formula	space group	system	functional	remark	maximum zone-center phonon frequency (no LO-TO splitting) [cm⁻¹]
ordered W0.5Mo0.5O3	P4mm, tetragonal	at 6 gigapascals	PBEsol	without LO-TO splitting	1049
hafnium germanate (HfGeO4)	I41/a, tetragonal	+2.25% strain applied along the [110] axis	PBE	without LO-TO splitting	740